DFT results

| Formula | System | Functional | Zero-point contribution to the activation barrier measured from the adsorbed reactant [eV] | ZPE correction to E_TS (referenced to the separated reactants) [eV] | Vibrational zero-point correction to ΔE_ads of the unreacted molecule [eV] | ΔZPE_rxn (separated reactants → product) [eV] |
|---|---|---|---|---|---|---|
| Cl/Si(100)-(2×1) with Cl-Si-Si-Cl dimers | etch step (*Si)2(*SiCl)SiCl + HF(g) → (*Si)2SiClF + *SiHCl (HF breaking the Si-Si dimer bond), 1.18 nm² cell | r2SCAN+rVV10 | -0.08 | -0.05 | 0.03 | 0.04 |